- monoclinic Ge5SbTe7 (#8): r2SCAN+rVV10 density 6.27 g/cm³, energy above competing phases 59 meV/atom, cohesive energy 3.15 eV/atom, states at Fermi level 0.41 per eV per atom
- trigonal AgTi2N (#164): r²SCAN density 6.63 g/cm³, energy above competing phases 61 meV/atom, cohesive energy 5.29 eV/atom, states at Fermi level 0.76 per eV per atom
- orthorhombic CdHg2TeSe2 (#36): r2SCAN+rVV10 density 7.20 g/cm³, energy above competing phases 44 meV/atom, cohesive energy 2.11 eV/atom
- triclinic Be6Mg2Te3Se5 (#1): r2SCAN+rVV10 density 4.32 g/cm³, energy above competing phases 84 meV/atom, cohesive energy 3.82 eV/atom
- orthorhombic Nd2Se3 (#62): r²SCAN density 6.48 g/cm³, energy above competing phases -79 meV/atom; vs lab value: Nd2Se3 (I-43d): density = 6.67 g/cm³
- monoclinic In2Ag2Se3S (#5): r2SCAN+rVV10 density 5.61 g/cm³, energy above competing phases 2 meV/atom, cohesive energy 3.36 eV/atom
- orthorhombic Ba9As2Se6 (#63): r²SCAN density 4.74 g/cm³, energy above competing phases 30 meV/atom, cohesive energy 4.36 eV/atom
- orthorhombic TiO2 (#42): r²SCAN density 3.72 g/cm³, energy above competing phases 22 meV/atom, cohesive energy 6.76 eV/atom; vs lab value: TiO2 (rutile, P42/mnm): cohesive energy = 6.6 eV per atom; TiO2 (tetragonal 4/mmm): density = 4.25 g/cm³ (single crystal)
- Ti5Ga2C3 (R-3m): r²SCAN density 5.32 g/cm³, energy above competing phases 0 meV/atom, cohesive energy 6.09 eV/atom, states at Fermi level 0.29 per eV per atom
- monoclinic Pa2InO6 (#11), spin-unpolarized: r2SCAN+rVV10 density 8.78 g/cm³, cohesive energy 7.00 eV/atom
- monoclinic MoTaThO6 (#14): r2SCAN+U+rVV10 density 8.49 g/cm³
- HfZrO2S2 (P21): r²SCAN density 6.55 g/cm³, energy above competing phases 0 meV/atom, cohesive energy 6.74 eV/atom
- PbAl2S3 (P-31m): r²SCAN density 3.96 g/cm³, energy above competing phases 152 meV/atom, cohesive energy 4.03 eV/atom
- B2 NiHf (#221): r²SCAN density 12.55 g/cm³, energy above competing phases 116 meV/atom, cohesive energy 5.93 eV/atom, states at Fermi level 0.79 per eV per atom
- LiTiW3Si8N16 (P-6m2): r²SCAN density 5.63 g/cm³, energy above competing phases 75 meV/atom, cohesive energy 6.10 eV/atom, states at Fermi level 0.14 per eV per atom
- HgCrO4 (C2/c): r2SCAN+U density 5.60 g/cm³, energy above competing phases -12 meV/atom; vs lab value: HgCrO4 (P21/c): density = 6.14 g/cm³